Formula, System, Theory, Remark, Hf 4f7/2 core-electron binding energy (CEBE) from the adsorbate-free substrate's vacuum level on a scale anchored to one measured line [eV]
amorphous HfO2 with 6.7 OH groups/nm², "surface Hf atom (bonded to 6 O, and to N of the adsorbate; 3.2 Å below the adsorbate-free surface's top heavy atom) beside intact adsorbed trimethyl(pyrrolidino)silane, coverage 0.84 per nm²", HSE06 ΔSCF on r²SCAN+rVV10 geometries, "its lab check passed, but had no case like this; one small patch, and a learned potential made the glass; its calibration, in a metal, may not carry over; less sure for a transition metal in a compound", 20.81